compound, symmetry, theory, result
Fe₄Sc₁₁, Fm3̄m, r2SCAN, mean atomic volume 20.0 Å³ per atom
InZnBiF₆, P312, r2SCAN, E_f -2.32 eV/atom